- Co4Fe3Si (I4/mmm, No. 139): PBEsol density of states within about 0.4 eV of the Fermi energy 0.885 states/eV per atom, near-E_F spin polarization -52.77 %, largest local magnetic moment (spin contribution) 2.687 μB, total-energy difference E − E(ordered P4/mmm) 14.47 meV per atom
- GaCoW4S8 (F-43m, No. 216): r2SCAN density of states within about 0.4 eV of the Fermi energy 0.523 states/eV per atom
- InB7P6As2 (P3m1, No. 156), -0.8% biaxial strain in the (0001) plane: HSE06+D3(BJ) density of states within about 0.4 eV of the Fermi energy 0.068 states/eV per atom
- CuCo3Se4S4 (C2/m, No. 12): rVV10 density of states within about 0.4 eV of the Fermi energy 0.646 states/eV per atom
- Co2FeHf3 (P-3m1, No. 164): r2SCAN density of states within about 0.4 eV of the Fermi energy 0.434 states/eV per atom, near-E_F spin polarization 56.23 %, largest local magnetic moment (spin contribution) 1.308 μB
- Al2Mg3Co6Si (Immm, No. 71), at 3 GPa: PBEsol density of states within about 0.4 eV of the Fermi energy 0.639 states/eV per atom
- ZnIr2Fe (P4/mmm, No. 123), +3% biaxial strain in the (001) plane, other dimensions held: PBEsol density of states within about 0.4 eV of the Fermi energy 0.896 states/eV per atom, largest local magnetic moment (spin contribution) 2.525 μB, M_orb for the most magnetic atomic species 0.108 μB, strain energy per atom 34.08 meV per atom, mean in-plane normal stress in the tension-positive convention 13.17 GPa
- NiPtRh4 (Pm, No. 6): HSE06 density of states within about 0.4 eV of the Fermi energy 0.471 states/eV per atom, near-E_F spin polarization -44.68 %, largest local magnetic moment (spin contribution) 1.500 μB
- ordered Ba0.5Ca0.5Pb2 (Pnma, No. 62), +3% biaxial strain in the (010) plane: r2SCAN density of states within about 0.4 eV of the Fermi energy 0.485 states/eV per atom, mean in-plane normal stress in the tension-positive convention 1.505 GPa
- Al2Cu5ZnCa4 (Amm2, No. 38): HISS density of states within about 0.4 eV of the Fermi energy 0.343 states/eV per atom
- Ta5Nb3Mn4In4 (I4mm), at 5 GPa: PBEsol density of states within about 0.4 eV of the Fermi energy 0.705 states/eV per atom
- Ta2Sc2BC2 (P1, No. 1): r2SCAN density of states within about 0.4 eV of the Fermi energy 0.362 states/eV per atom
- FeSnPb2O6 (R-3), R-3 order with 100% unlike pairs: r2SCAN density of states within about 0.4 eV of the Fermi energy 0.213 states/eV per atom, near-E_F spin polarization 98.80 %, largest local magnetic moment (spin contribution) 3.462 μB
- Zr3Ge4 (Cmcm, No. 63), +2% biaxial strain in the (100) plane: rMS-RPBEl density of states within about 0.4 eV of the Fermi energy 0.421 states/eV per atom
- W2TiTa (Pm-3m, No. 221): optB86b-vdW density of states within about 0.4 eV of the Fermi energy 1.177 states/eV per atom
- Sb3AsS3 (R-3m), +1.5% biaxial strain in the (0001) plane: r2SCAN+D3(BJ) density of states within about 0.4 eV of the Fermi energy 0.087 states/eV per atom, strain energy per atom 3.499 meV per atom, mean in-plane normal stress in the tension-positive convention 1.468 GPa